TaIr (space group Pmma); MACE-MPA-0 (machine-learned potential); ΔEf: -0.59 eV per atom
Al5Se8 (space group F-43m); r²SCAN; ΔEf: -0.89 eV per atom
TaO (space group Pm-3m); LDA (remark: doubtful: it includes the strain energy of another functional's geometry); ΔEf: -2.35 eV per atom
orthorhombic TlO4Cl; GGA-PBEsol; ΔEf: -0.36 eV per atom [experiment: formation enthalpy -138 kJ/mol, or -0.238 eV/atom (orthorhombic, 298 K)]